Calculated properties

| Formula | System | Theory | Density of states within about 0.2 eV of the Fermi level [states/eV per atom] |
|---|---|---|---|
| Ta2Pt4Ni3 | (001)-oriented slab, ≈8-Å-thick layer with the outermost Ni substituted by Pd, indices in the ordered crystal's lattice basis | r2SCAN meta-GGA | 0.833 |